{"compound": "bare Pnma-NiSi(010) (shortest cell edge along b)", "system": "surface Ni atom (bonded to 4 Si, and to Zr of the adsorbate; 0.1 Å below the adsorbate-free surface's top heavy atom) beside intact adsorbed Zr(NEtMe)4, areal coverage of 0.44 per square nanometer", "method": "r2SCAN ΔSCF on r2SCAN+rVV10 geometries", "remark": "its lab check passed, but had no case like this; the thin slab distorts; the surface is metastable, as it has a lower form; partly dissociated, with a bond stretched by over 18%", "core-level Ni 2p3/2 binding-energy shift (relative to the substrate's own line) [eV]": -0.65, "initial-state part of the Ni 2p3/2 shift (relative to the substrate's own line) [eV]": -0.75, "final-state (screening) part of the Ni 2p3/2 shift (relative to the substrate's own line) [eV]": 0.10}
{"compound": "a-In-Zn-O (cation ratio In:Zn = 1:2)", "system": "O atom (neighbours Zn at 1.96 Å (which has 4 O), Zn at 2.01 Å (4 O), Zn at 2.02 Å (4 O), In at 2.13 Å (5 O)), quenched structure 6, no defects", "method": "LAK ΔSCF on r2SCAN geometries", "remark": "not checked against measurements; a learned potential made the glass", "core-level O 1s binding-energy shift (relative to its element's mean in the defect-free film) [eV]": 0.33}